CaSi [Cmcm, no. 63], 0.2 at.% excess Ca by RPBE + dilute-defect thermodynamics (remark: the same calculation in r2SCAN missed its lab check on diffusion in compounds) => effective activation energy for diffusion via Ca vacancies along the b axis at 300 °C (formation + migration) 3.62 eV